Simulation summary

PBEsol + transition-state theory with r2SCAN vibrations predicts that Y-Si divacancy in YSi (space group Cmcm) (remark: the same calculation in r2SCAN missed its lab check on diffusion in compounds; a lower path may exist) has a log₁₀ of the defect's own diffusivity parallel to b (cm²/s, not multiplied by defect concentration) at 300 °C of -16.1. RPBE + transition-state theory with r2SCAN vibrations predicts that Si on Pd's site paired with one Pd vacancy in Pd2Si (space group P-62m) (remark: the same calculation in r2SCAN missed its lab check on diffusion in compounds; its lowest form is 2 × Pd vacancy plus Si interstitial; the vibrations may not be converged with the k-points; a lower path may exist; the crystal distorts easily, so it may depend on the cell; may be far off, as the crystal is nearly unstable) has a log10 D_defect (cm²/s) at 300 °C, in-plane (⊥ c) of -10.5. r2SCAN + transition-state theory with r2SCAN vibrations gives a Pd self-interstitial in PdAl (space group #198) (remark: this method missed its lab check on diffusion in compounds) a log10 of the defect diffusion coefficient in cm²/s at 300 °C of -8.6. r2SCAN + transition-state theory with r2SCAN vibrations predicts that interstitial Zr in ZrSi2 (space group Cmcm) (remark: this method missed its lab check on diffusion in compounds; a lower path may exist) has a base-10 logarithm of the c-axis defect diffusivity in cm²/s at 300 °C of -7.6. r2SCAN + transition-state theory with r2SCAN vibrations gives an Al self-interstitial in zirconium trialuminide (space group #221) (remark: this method missed its lab check on diffusion in compounds; the barrier is too low for transition-state theory) a log10 of the defect diffusion coefficient in cm²/s at 300 °C of -2.6. PBEsol + transition-state theory with r2SCAN vibrations predicts that a La self-interstitial in lanthanum disilicide (space group #141) (remark: the same calculation in r2SCAN missed its lab check on diffusion in compounds; its lowest form is La on Si's site plus Si interstitial; a lower path may exist) has a base-10 logarithm of the c-axis defect diffusivity in cm²/s at 300 °C of -12.2. RPBE + transition-state theory with r2SCAN vibrations predicts that the Si vacancy in titanium disilicide (space group #70) (axes labelled so that c > b > a) (remark: the same calculation in r2SCAN missed its lab check on diffusion in compounds) has a log₁₀ of the defect's own diffusivity parallel to b (cm²/s, not multiplied by defect concentration) at 300 °C of -5.7. RPBE + transition-state theory with r2SCAN vibrations predicts that the Si vacancy on Os/Si-terminated CsCl-type OsSi(110) (ideal cut) (remark: the same calculation in r2SCAN missed its lab check on pure metals' adatoms; this ideal face wouldn't be stable in equilibrium) has a log10 D_defect (cm²/s) at 300 °C, ⊥ [001] of -15.0, a log10 [δ_sD_s (cm³/s)] across [001], 100 °C, stoichiometric compound of -60.0, a log10 [δ_sD_s (cm³/s)] across [001], 300 °C, stoichiometric compound of -42.1 and a log10 [δ_sD_s (cm³/s)] across [001], 400 °C, stoichiometric compound of -37.2. PBEsol + transition-state theory with r2SCAN vibrations predicts that the Ru adatom on Ru/Si-terminated CsCl-type RuSi(211) (ideal cut) (remark: the same calculation in r2SCAN missed its lab check on pure metals' adatoms; its lowest form is Ru on Si's site plus Si adatom; a lower path may exist; uses lower magnetic states in which it wasn't relaxed; this ideal face wouldn't be stable in equilibrium) has a log10 D_defect (cm²/s) at 300 °C, ⊥ [01-1] of -17.3, a log10 [δ_sD_s (cm³/s)] across [01-1], 100 °C, stoichiometric compound of -61.3, a log10 [δ_sD_s (cm³/s)] across [01-1], 300 °C, stoichiometric compound of -43.0 and a log10 [δ_sD_s (cm³/s)] across [01-1], 400 °C, stoichiometric compound of -37.9. PBEsol + transition-state theory with r2SCAN vibrations gives interstitial Cu in CuAl (space group C2/m) (cell with β = 125°) (remark: the same calculation in r2SCAN missed its lab check on diffusion in compounds; the path runs obliquely to this direction) a base-10 logarithm of the a-axis defect diffusivity in cm²/s at 300 °C of -15.7. PBEsol + transition-state theory with r2SCAN vibrations gives V_Pd-V_Si divacancy in palladium monosilicide (space group #62) (remark: the same calculation in r2SCAN missed its lab check on diffusion in compounds; a lower path may exist) a base-10 logarithm of the a-axis defect diffusivity in cm²/s at 300 °C of -9.3. RPBE + transition-state theory with r2SCAN vibrations predicts that surface V_Ca on CaSi(010) (CrB prototype, Ca termination) (unreconstructed, termination with the lowest surface energy) (remark: the same calculation in r2SCAN missed its lab check on pure metals' adatoms; uses lower magnetic states in which it wasn't relaxed) has a log₁₀(D_∥ / cm² s⁻¹) of the defect at 300 °C, parallel to [001] of -12.5, a log10(δD_s / cm³ s⁻¹) at 100 °C along [001], stoichiometric crystal of -35.5, a log10(δD_s / cm³ s⁻¹) at 300 °C along [001], stoichiometric crystal of -26.4 and a log10(δD_s / cm³ s⁻¹) at 400 °C along [001], stoichiometric crystal of -23.8. r2SCAN + transition-state theory with r2SCAN vibrations gives Al on Lu's site paired with one Lu vacancy in Al2Lu (space group Fd-3m) (remark: this method missed its lab check on diffusion in compounds) a log10 of the defect diffusion coefficient in cm²/s at 300 °C of -14.9. r2SCAN + transition-state theory with r2SCAN vibrations predicts that the Si adatom on Si/Zr-terminated CrB-type ZrSi(111) (ideal cut, lowest-energy termination) (remark: this method missed its lab check on pure metals' adatoms; the path runs obliquely to this direction) has a log10 D_defect (cm²/s) at 300 °C, ⊥ [1-10] of -9.7, a log10 [δ_sD_s (cm³/s)] across [1-10], 100 °C, stoichiometric compound of -27.6, a log10 [δ_sD_s (cm³/s)] across [1-10], 300 °C, stoichiometric compound of -21.3 and a log10 [δ_sD_s (cm³/s)] across [1-10], 400 °C, stoichiometric compound of -19.6. PBEsol + transition-state theory with r2SCAN vibrations predicts that the Si vacancy in the terminating Si layer of C40 NbSi2(10-10) (lowest-energy surface reconstruction found within the (1×1) cell) (remark: the same calculation in r2SCAN missed its lab check on pure metals' adatoms) has a log₁₀(D_∥ / cm² s⁻¹) of the defect at 300 °C, parallel to [010] of -10.7, a log10(δD_s / cm³ s⁻¹) at 100 °C along [010], stoichiometric crystal of -26.5, a log10(δD_s / cm³ s⁻¹) at 300 °C along [010], stoichiometric crystal of -20.7 and a log10(δD_s / cm³ s⁻¹) at 400 °C along [010], stoichiometric crystal of -19.1. PBEsol + transition-state theory with r2SCAN vibrations predicts that Pt_Si–V_Si defect complex in diplatinum silicide (space group #139) (remark: the same calculation in r2SCAN missed its lab check on diffusion in compounds; a lower path may exist) has a log10 D_defect (cm²/s) at 300 °C, in-plane (⊥ c) of -22.3. r2SCAN + transition-state theory with r2SCAN vibrations gives Hf_Al–V_Al defect complex in HfAl (space group #63) (remark: this method missed its lab check on diffusion in compounds; a lower path may exist; uses lower magnetic states in which it wasn't relaxed) a log₁₀ of the defect's own diffusivity parallel to b (cm²/s, not multiplied by defect concentration) at 300 °C of -22.7. r2SCAN + transition-state theory with r2SCAN vibrations predicts that V_Rh-V_Si divacancy in Rh2Si (space group #62) (remark: this method missed its lab check on diffusion in compounds; a lower path may exist) has a log₁₀ of the defect's own diffusivity parallel to b (cm²/s, not multiplied by defect concentration) at 300 °C of -11.4. PBEsol + transition-state theory with r2SCAN vibrations predicts that Al vacancy in RhAl (space group Pm-3m) (remark: the same calculation in r2SCAN missed its lab check on diffusion in compounds) has a log10 of the defect diffusion coefficient in cm²/s at 300 °C of -20.0. PBEsol + transition-state theory with r2SCAN vibrations gives Si_Ni–V_Ni defect complex in dinickel silicide (space group #62) (remark: the same calculation in r2SCAN missed its lab check on diffusion in compounds) a log₁₀ of the defect's own diffusivity parallel to b (cm²/s, not multiplied by defect concentration) at 300 °C of -14.1. r2SCAN + transition-state theory with r2SCAN vibrations gives the Al adatom on Al-terminated θ-CuAl2(211) (unreconstructed, termination with the lowest surface energy) (remark: this method missed its lab check on pure metals' adatoms; this ideal face wouldn't be stable in equilibrium) a log10 D_defect (cm²/s) at 300 °C, ⊥ [-111] of -9.1. RPBE + transition-state theory with r2SCAN vibrations gives the Al vacancy in Al4Ca (space group #139) (remark: the same calculation in r2SCAN missed its lab check on diffusion in compounds; the barrier is too low for transition-state theory) a log10 D_defect (cm²/s) at 300 °C, in-plane (⊥ c) of -3.8. PBEsol + transition-state theory with r2SCAN vibrations gives Al_Sc–V_Sc defect complex in Al2Sc (space group #227) (remark: the same calculation in r2SCAN missed its lab check on diffusion in compounds) a log10 of the defect diffusion coefficient in cm²/s at 300 °C of -12.3. PBEsol + transition-state theory with r2SCAN vibrations gives the Ni adatom on Ni/Si-terminated fluorite NiSi2(110) (ideal cut) (remark: the same calculation in r2SCAN missed its lab check on pure metals' adatoms; this ideal face wouldn't be stable in equilibrium) a log₁₀(D_∥ / cm² s⁻¹) of the defect at 300 °C, parallel to [-110] of -15.8. RPBE + transition-state theory with r2SCAN vibrations predicts that the Mo adatom on Mo/Si-terminated A15 Mo3Si(211) (ideal cut, lowest-energy termination) (remark: the same calculation in r2SCAN missed its lab check on pure metals' adatoms; this ideal face wouldn't be stable in equilibrium) has a log10 D_defect (cm²/s) at 300 °C, ⊥ [01-1] of -13.2, a log10 [δ_sD_s (cm³/s)] across [01-1], 100 °C, stoichiometric compound of -37.8, a log10 [δ_sD_s (cm³/s)] across [01-1], 300 °C, stoichiometric compound of -28.1 and a log10 [δ_sD_s (cm³/s)] across [01-1], 400 °C, stoichiometric compound of -25.4. r2SCAN + transition-state theory with r2SCAN vibrations gives the Al adatom on Ca-terminated C15 Al2Ca(100) (ideal cut, lowest-energy termination) (remark: this method missed its lab check on pure metals' adatoms; uses lower magnetic states in which it wasn't relaxed; this ideal face wouldn't be stable in equilibrium) a log10 D_fast (defect diffusivity in cm²/s along the faster of two orthogonal surface axes, 300 °C) of -8.5, a log₁₀[δ_s D_s/(cm³ s⁻¹)] for surface mass transport at T = 100 °C along the faster of two perpendicular surface axes, stoichiometric bulk composition of -24.4, a log₁₀[δ_s D_s/(cm³ s⁻¹)] for surface mass transport at T = 300 °C along the faster of two perpendicular surface axes, stoichiometric bulk composition of -19.3 and a log₁₀[δ_s D_s/(cm³ s⁻¹)] for surface mass transport at T = 400 °C along the faster of two perpendicular surface axes, stoichiometric bulk composition of -17.9. RPBE + transition-state theory with r2SCAN vibrations predicts that surface V_Al on RuAl(111) (CsCl prototype, Al termination) (unreconstructed, termination with the lowest surface energy) (remark: the same calculation in r2SCAN missed its lab check on pure metals' adatoms; this ideal face wouldn't be stable in equilibrium; uses lower magnetic states in which it wasn't relaxed) has a log10 of the defect diffusion coefficient in cm²/s at 300 °C of -11.4, a log10 of the surface-layer thickness–diffusivity product for mass transport (δD, cm^3 s^-1), 100 °C, at exact stoichiometry of -30.3, a log10 of the surface-layer thickness–diffusivity product for mass transport (δD, cm^3 s^-1), 300 °C, at exact stoichiometry of -23.7 and a log10 of the surface-layer thickness–diffusivity product for mass transport (δD, cm^3 s^-1), 400 °C, at exact stoichiometry of -21.9. RPBE + transition-state theory with r2SCAN vibrations predicts that the Co vacancy on Si-terminated fluorite CoSi2(311) (ideal cut, lowest-energy termination) (remark: the same calculation in r2SCAN missed its lab check on pure metals' adatoms; the vibrations may not be converged with the k-points; a lower path may exist; a lower form of the defect may exist; may depend on the cell's size; this ideal face wouldn't be stable in equilibrium) has a log₁₀(D_∥ / cm² s⁻¹) of the defect at 300 °C, parallel to [0-11] of -10.2. r2SCAN + transition-state theory with r2SCAN vibrations gives Si on Sc's site paired with one Sc vacancy in ScSi (space group Cmcm) (remark: this method missed its lab check on diffusion in compounds; its lowest form is 2 × Sc vacancy plus Si interstitial; a lower path may exist) a log₁₀ of the defect's own diffusivity parallel to b (cm²/s, not multiplied by defect concentration) at 300 °C of -19.8. RPBE + transition-state theory with r2SCAN vibrations predicts that V_Zr-V_Al divacancy in Zr3Al (space group #221) (remark: the same calculation in r2SCAN missed its lab check on diffusion in compounds; a lower path may exist) has a log10 of the defect diffusion coefficient in cm²/s at 300 °C of -16.3. PBEsol + transition-state theory with r2SCAN vibrations gives Ca_Si–V_Si defect complex in calcium disilicide (space group #166) (remark: the same calculation in r2SCAN missed its lab check on diffusion in compounds; a lower path may exist) a log10 D_defect (cm²/s) at 300 °C, in-plane (⊥ c) of -21.8. PBEsol + transition-state theory with r2SCAN vibrations gives the Al adatom on Al/Ni-terminated D513 Ni2Al3(11-20) (ideal, unreconstructed surface) (remark: the same calculation in r2SCAN missed its lab check on pure metals' adatoms; its lowest form is Al on Ni's site plus Ni adatom; this ideal face wouldn't be stable in equilibrium) a log10 D_defect (cm²/s) at 300 °C, ⊥ [001] of -11.9.